Simulation summary

a free-standing (101) film of 8 cation layers cut from polar orthorhombic (Pca21) Hf0.5Zr0.5O2, polar axis c, Hf and Zr in alternate planes, at +3% biaxial strain, bare
functional: r2SCAN on r2SCAN+rVV10 geometries
remark: not checked against measurements; includes the effect of the field from its faces' net charge; it may have no barrier to the lower form; only metastable
surface excess energy per unit area, averaged over both sides and referenced to the equally strained crystal: 1.753 J m⁻²
energy relative to the unstrained bulk monoclinic (P21/c) phase: 640.6 meV per cation

vacuum-separated HfO2 (001) slab containing 6 cation planes and constructed from the tetragonal structure (space group P42/nmc), Miller indices referred to a 3.6 × 3.6 × 5.2 Å cell, 2 H2O adsorbed per 25 Å² surface cell on each side
functional: HSE06 on r2SCAN+rVV10 geometries
remark: not checked against measurements; the film left that phase as it relaxed, and what it became depends on the search
surface excess energy per unit area relative to the parent crystal and gaseous H2O at 0 K, averaged over both sides: -0.392 J m⁻²
ΔE vs. bulk m-phase (P21/c) and free H2O at 0 K: 51.0 meV per cation

a free-standing (001) film of 4 cation layers cut from non-polar orthorhombic (Pbcn) ZrO2, indexed on a 5.0 × 5.6 × 5.2 Å cell, bare
functional: HSE06 on r2SCAN+rVV10 geometries
remark: not checked against measurements; the Pbcn crystal isn't quite a minimum; the film left that phase as it relaxed, and what it became depends on the search
surface excess energy per unit area relative to the parent crystal, averaged over both sides: 1.298 J m⁻²
total energy relative to the bulk m-phase (P21/c): 683.9 meV per cation
absolute electrostatic potential energy difference between the vacuum regions on either side of the slab: 0.00 eV